Computed values

Within AM05, rhombohedral cobalt nickel silicide (Co₃NiSi₄) (space group R3, No. 146) (-1.2% strain applied along the [0001] axis) is found to have a cell volume per atom of 10.6 Å³ per atom.